Calculated properties

| compound | symmetry | method | result |
|---|---|---|---|
| Mg2Pb3S3Se2 | R-3m | SOGGA | average volume per atom 23.2 Å³ per atom |
| Br2Cl2I4KRb3 | P1, no. 1 | PBEsol | ⟨ε∞⟩ 3.458; long-wavelength refractive index n∞ averaged over polarisation directions 1.860 |